Calculated properties

monoclinic KAgBiCl6 [#5]
functional: PET-MAD-S 1.6 (machine-learned potential)
Voigt–Reuss–Hill shear modulus: 4.64 GPa
aggregate Young's modulus Y (VRH): 12.57 GPa
ν_VRH: 0.353
longitudinal sound velocity vl (polycrystalline): 2.467 km s⁻¹
S-wave velocity of the polycrystalline material: 1.175 km s⁻¹
Debye temperature ΘD from the average sound velocity: 125.0 K

monoclinic KSeO2H [#11]
functional: r2SCAN meta-GGA
Voigt–Reuss–Hill shear modulus: 9.16 GPa
aggregate Young's modulus Y (VRH): 23.68 GPa
ν_VRH: 0.292
longitudinal sound velocity vl (polycrystalline): 3.271 km s⁻¹
S-wave velocity of the polycrystalline material: 1.773 km s⁻¹

InGa3Te2S2 [P3m1]
functional: rVV10
Voigt–Reuss–Hill shear modulus: 15.06 GPa
aggregate Young's modulus Y (VRH): 38.50 GPa
C11: 65.06 GPa
C12: 22.57 GPa
C13: 14.14 GPa
C33: 38.89 GPa

trigonal ordered Rb0.5Na0.5AgSe [#164]
functional: GGA-PBEsol
Voigt–Reuss–Hill shear modulus: 15.88 GPa
aggregate Young's modulus Y (VRH): 41.13 GPa
C11: 88.13 GPa
C12: 44.17 GPa
C13: 20.70 GPa
C33: 26.10 GPa

Lu2HfZrN2O4 [C2]
functional: MACE-MPA-0+D3(BJ) (machine-learned potential)
Voigt–Reuss–Hill shear modulus: 83.69 GPa
aggregate Young's modulus Y (VRH): 216.8 GPa
ν_VRH: 0.296
longitudinal sound velocity vl (polycrystalline): 5.606 km s⁻¹
S-wave velocity of the polycrystalline material: 3.020 km s⁻¹
Debye temperature ΘD from the average sound velocity: 428.2 K

orthorhombic Rb4HI3 [#65]
functional: GGA-PBEsol
Voigt–Reuss–Hill shear modulus: 5.31 GPa
aggregate Young's modulus Y (VRH): 13.66 GPa
highest Γ-point phonon frequency of the simulation cell: 353.2 1/cm
ν_VRH: 0.285
longitudinal sound velocity vl (polycrystalline): 2.279 km s⁻¹
S-wave velocity of the polycrystalline material: 1.249 km s⁻¹

rhombohedral FeRu2Al [#166]
functional: PET-OMat-S (machine-learned potential)
Voigt–Reuss–Hill shear modulus: 111.8 GPa
aggregate Young's modulus Y (VRH): 286.0 GPa
highest Γ-point phonon frequency of the simulation cell: 340.7 1/cm
ν_VRH: 0.279
longitudinal sound velocity vl (polycrystalline): 6.399 km s⁻¹
S-wave velocity of the polycrystalline material: 3.544 km s⁻¹

SrSi2 [P4332]
functional: PET-OMAD-S (machine-learned potential)
Voigt–Reuss–Hill shear modulus: 30.91 GPa
aggregate Young's modulus Y (VRH): 78.77 GPa
C11: 83.87 GPa
C12: 45.30 GPa
C44: 42.41 GPa
highest Γ-point phonon frequency of the simulation cell: 419.3 1/cm

monoclinic PbBe3TeSSe2 [#8]
functional: GGA-PBEsol
Voigt–Reuss–Hill shear modulus: 23.30 GPa
aggregate Young's modulus Y (VRH): 61.83 GPa
ν_VRH: 0.327
longitudinal sound velocity vl (polycrystalline): 4.082 km s⁻¹
S-wave velocity of the polycrystalline material: 2.071 km s⁻¹

tetragonal ordered Cd0.75Mg0.25Te [#115]
functional: PET-OMAD-S (machine-learned potential)
Voigt–Reuss–Hill shear modulus: 12.27 GPa
aggregate Young's modulus Y (VRH): 33.31 GPa
C11: 59.14 GPa
C12: 23.63 GPa
C13: 33.88 GPa
C33: 48.23 GPa

NaCdP [F-43m]
functional: GGA-PBEsol
Voigt–Reuss–Hill shear modulus: 29.75 GPa
aggregate Young's modulus Y (VRH): 74.60 GPa
C11: 96.39 GPa
C12: 27.53 GPa
C44: 26.99 GPa
ν_VRH: 0.254

triclinic Ga2Si4O11 [#2]
functional: MACE-MPA-0+D3(BJ) (machine-learned potential)
Voigt–Reuss–Hill shear modulus: 30.38 GPa
aggregate Young's modulus Y (VRH): 79.47 GPa
ν_VRH: 0.308

hexagonal PCl3 [#173]
functional: DFT-LDA
Voigt–Reuss–Hill shear modulus: 5.66 GPa
aggregate Young's modulus Y (VRH): 14.65 GPa
C11: 18.78 GPa
C12: 6.87 GPa
C13: 10.10 GPa

monoclinic GaVO4 [#12]
functional: GGA-PBEsol
Voigt–Reuss–Hill shear modulus: 61.30 GPa
aggregate Young's modulus Y (VRH): 163.0 GPa
highest Γ-point phonon frequency of the simulation cell: 942.2 1/cm
ν_VRH: 0.329
longitudinal sound velocity vl (polycrystalline): 7.301 km s⁻¹
S-wave velocity of the polycrystalline material: 3.682 km s⁻¹

In2Al2PSb3 [R3m]
functional: PET-OMAD-S (machine-learned potential)
Voigt–Reuss–Hill shear modulus: 21.89 GPa
aggregate Young's modulus Y (VRH): 57.35 GPa
C11: 80.09 GPa
C12: 34.42 GPa
C13: 31.68 GPa
C33: 97.90 GPa

Hg5S4Se [Imm2]
functional: Stillinger-Weber (force field)
Voigt–Reuss–Hill shear modulus: 22.99 GPa
aggregate Young's modulus Y (VRH): 61.69 GPa
ν_VRH: 0.341
longitudinal sound velocity vl (polycrystalline): 3.493 km s⁻¹
S-wave velocity of the polycrystalline material: 1.714 km s⁻¹
Debye temperature ΘD from the average sound velocity: 194.3 K

trigonal ordered MnSe0.125Te0.875 [#156]
functional: PET-OMat-S (machine-learned potential)
remark: not the ground state
Voigt–Reuss–Hill shear modulus: 10.20 GPa
aggregate Young's modulus Y (VRH): 28.09 GPa
C11: 52.99 GPa
C12: 32.77 GPa
C13: 30.74 GPa
C33: 49.47 GPa

monoclinic KSnF3 [#11]
functional: PET-MAD-S 1.6+D3(BJ) (machine-learned potential)
Voigt–Reuss–Hill shear modulus: 12.88 GPa
aggregate Young's modulus Y (VRH): 32.51 GPa
ν_VRH: 0.262
longitudinal sound velocity vl (polycrystalline): 3.257 km s⁻¹
S-wave velocity of the polycrystalline material: 1.849 km s⁻¹
Debye temperature ΘD from the average sound velocity: 229.6 K

cubic RbPN2 [#227]
functional: PET-MAD-S 1.6 (machine-learned potential)
Voigt–Reuss–Hill shear modulus: 124.5 GPa
aggregate Young's modulus Y (VRH): 304.7 GPa
C11: 280.4 GPa
C12: 135.1 GPa
C44: 178.7 GPa
ν_VRH: 0.223

tetragonal Cs2SbOF5 [#107]
functional: SevenNet-l3i5 (machine-learned potential)
Voigt–Reuss–Hill shear modulus: 4.98 GPa
aggregate Young's modulus Y (VRH): 13.18 GPa
C11: 18.23 GPa
C12: 9.77 GPa
C13: 9.39 GPa
C33: 18.71 GPa

orthorhombic In2GaBBi2Sb2 [#25]
functional: PET-OMAD-S (machine-learned potential)
Voigt–Reuss–Hill shear modulus: 18.33 GPa
aggregate Young's modulus Y (VRH): 48.61 GPa
ν_VRH: 0.326
longitudinal sound velocity vl (polycrystalline): 3.235 km s⁻¹
S-wave velocity of the polycrystalline material: 1.645 km s⁻¹
Debye temperature ΘD from the average sound velocity: 177.1 K

monoclinic YSc3Al2N6 [#10]
functional: GGA-PBEsol
Voigt–Reuss–Hill shear modulus: 148.3 GPa
aggregate Young's modulus Y (VRH): 359.4 GPa
ν_VRH: 0.212
longitudinal sound velocity vl (polycrystalline): 9.393 km s⁻¹
S-wave velocity of the polycrystalline material: 5.681 km s⁻¹

tetragonal Cs3Ag2I [#123]
functional: DFT-LDA
remark: doubtful: it relaxed to a cell whose proportions differ from the given one's by over 8%
Voigt–Reuss–Hill shear modulus: 7.89 GPa
aggregate Young's modulus Y (VRH): 19.84 GPa
C11: 22.38 GPa
C12: 11.63 GPa
C13: 7.13 GPa
C33: 25.95 GPa

tetragonal Hf6Ga2C [#123]
functional: MACE-MPA-0 (machine-learned potential)
Voigt–Reuss–Hill shear modulus: 72.17 GPa
aggregate Young's modulus Y (VRH): 184.4 GPa
C11: 228.4 GPa
C12: 99.57 GPa
C13: 103.8 GPa
C33: 179.7 GPa